DFT results

Q: What does r²SCANh give for TiSiO₄ [No. 3] (+3.6% biaxial strain parallel to (001))?
A: The calculated smallest direct gap is 4.947 eV.